DFT results

* Sc5MgIn3 in P63/mcm: PBEsol shear modulus 45 GPa, E-modulus 112 GPa